* orthorhombic BN (boron nitride) (space group Fmm2), sheared by +1.5% between the [100] and [010] axes: r2SCAN+rVV10 electron effective mass 0.45 m_e